First-principles data

Crystal	Symmetry	Case	Theory	Result
rock-salt SnTe	Fm-3m	(11-20) surface, 17.8 Å film	DFT-PBEsol	mean nearest-neighbour distance 3.006 Å; extent of the slab's atomic coordinates along the surface normal 15.67 Å; minimum distance between any two atoms 2.977 Å
AgSn4Sb5	I4/mmm	neutral Sn-on-Ag antisite, 50-atom cell	vdW-DF	density of states within about 0.4 eV of the Fermi energy 0.474 states/eV per atom